Relaxed structures from a DFT study of the reaction SiH3Cl* → SiH3* + Cl* on Si-terminated tetragonal MoSi2(112) precovered with 5.6 I per nm²

They can include metastable forms and reference structures, such as a clean host or a free molecule. Learned potentials proposed many of the starting structures, and made any amorphous part.

A slab (I7Mo24Si60), relaxed in rev-vdW-DF2 with the first 48 atoms held:
91
Lattice="12.8556 0 0 -3.222 9.6417 0 0 0 25" pbc="T T F"
Si 3.178 3.18 6
Si 9.606 3.18 6
Si -0.039 6.394 6
Si 6.389 6.394 6
Si 3.172 9.608 6
Si 9.6 9.608 6
Si 5.609 2.397 6.673
Si 12.036 2.397 6.673
Si 2.392 5.611 6.673
Si 8.82 5.611 6.673
Si -0.825 8.825 6.673
Si 5.603 8.825 6.673
Mo 1.581 1.583 7.321
Mo 8.009 1.583 7.321
Mo 4.793 4.797 7.321
Mo 11.22 4.797 7.321
Mo 1.576 8.011 7.321
Mo 8.004 8.011 7.321
Si 3.982 0.769 7.968
Si 10.41 0.769 7.968
Si 0.765 3.983 7.968
Si 7.193 3.983 7.968
Si 3.977 7.197 7.968
Si 10.404 7.197 7.968
Si 3.196 3.199 8.641
Si 9.624 3.199 8.641
Si -0.02 6.413 8.641
Si 6.407 6.413 8.641
Si 3.191 9.627 8.641
Si 9.619 9.627 8.641
Mo 5.597 2.385 9.289
Mo 12.024 2.385 9.289
Mo 2.38 5.599 9.289
Mo 8.808 5.599 9.289
Mo -0.836 8.813 9.289
Mo 5.591 8.813 9.289
Si 1.57 1.571 9.937
Si 7.997 1.571 9.937
Si 4.781 4.785 9.937
Si 11.209 4.785 9.937
Si 1.564 7.999 9.937
Si 7.992 7.999 9.937
Si 4 0.787 10.609
Si 10.428 0.787 10.609
Si 0.784 4.001 10.609
Si 7.212 4.001 10.609
Si 3.995 7.215 10.609
Si 10.423 7.215 10.609
Mo 9.606 3.203 11.247
Mo 3.201 9.627 11.246
Mo 3.195 3.197 11.254
Mo -0.036 6.403 11.269
Mo 6.408 6.386 11.27
Mo 9.618 9.606 11.259
Si 5.612 2.402 11.871
Si 12.014 2.397 11.857
Si 2.411 5.604 11.856
Si 8.75 5.657 11.858
Si -0.827 8.828 11.861
Si 5.623 8.821 11.865
Si 8.04 1.605 12.613
Si -1.494 4.76 12.593
Si 1.609 1.57 12.746
Si 4.8 4.772 12.725
Si 1.589 8.002 12.737
Si 8.027 8.016 12.787
Mo 4.025 0.782 13.104
Mo 3.996 7.215 13.103
Mo 10.441 0.803 13.157
Mo 0.833 4.012 13.174
Mo -2.379 7.267 13.226
Mo 7.224 3.929 13.295
Si 3.243 3.14 13.85
Si 6.316 6.577 13.844
Si 3.218 9.537 13.813
Si -3.198 9.607 13.839
Si 0.05 6.373 13.857
Si 9.486 4.961 14.007
Si -0.652 2.336 14.313
Si -0.527 8.772 14.44
Si 5.767 2.135 14.489
Si 9.407 2.68 14.484
Si 2.601 5.544 14.472
Si 5.617 8.892 14.502
I 6.54 5.053 15.873
I 9.901 6.581 15.974
I -0.632 9.108 16.93
I 5.733 1.799 16.992
I 9.803 2.739 17.009
I 2.416 5.512 16.973
I 5.598 8.59 16.991
